Computed values

[PBEsol] nickel(II) oxide, nanosheet: density of electronic states g(E) within roughly 0.4 eV on either side of the Fermi level = 0.895 states/eV per atom, spin polarisation near the Fermi level = -40.26 %, maximum local spin moment = 0.828 μ_B
[PBEsol] GeO₆Si₂ in C222, +2% biaxial strain in the (100) plane: maximum first-shell bond length around germanium = 1.742 Å, ε_zz (z normal to the (100) plane) = -1.953 %
[vdW-DF2] CdSeTe₂Zn₂ in Cm, +2.4% biaxial strain in the (010) plane, other dimensions held: average electron effective mass = 0.04 mₑ
[LDA] alpha-silicon nitride: average electron effective mass = 0.69 mₑ; vs experiment: Si3N4 (amorphous): electron mass = 0.5 m_e (film, approximate value)
[PBEsol] HfN₂Zr in P4/mmm, -1% uniaxial strain along [100]: V/N = 12 A^3/atom
[PET-OMAD-S (machine-learned potential)] Al2PAs in P-4m2: wavenumber of the lowest-lying optical phonon at the Brillouin zone centre (negative if imaginary) = 109.2 cm-1
[LDA] epsilon-iron monosilicide: V/N = 10 A^3/atom
[PBE] GaBAs2 in P-4m2: density ρ = 5.175 g/cm3, mean distance to the closest neighbouring atom = 2.236 Å, cell parameter a = 3.691 Å, cell parameter along the c axis = 5.425 Å, average distance from the Ga site to its 4 nearest neighbors = 2.418 Å
[PBE] BiGePd₆ in R-3m, -1.5% biaxial strain in the (0001) plane: V/N = 16 A^3/atom
[optB86b-vdW] GeBi2S2Te2 in I-4m2: theoretical band gap = 0.0 eV
[MACE-MPA-0 (machine-learned potential)] Hf₅N₆Ti in C2/m: K_0 = 277 GPa
[WC] C₂YZn₃ in P6/mmm: V/N = 13 A^3/atom
[SevenNet-0 (machine-learned potential)] Mg₄O₇Zn₃ in R-3m: V/N = 10 A^3/atom
[SevenNet-l3i5 (machine-learned potential)] AlBi₂O₆Ti in P4/mmm: K_0 = 182 GPa
[r2SCAN] CoGe₄Pd in R-3m, at 10 GPa: V/N = 15 A^3/atom
[r2SCAN] LuSSeTl in R3m: theoretical lowest direct band-gap energy E_dir = 2.706 eV